First-principles data

- Ti2MnNiPt2Al2 in P-4m2: r2SCAN V/N 13.8 Å³/atom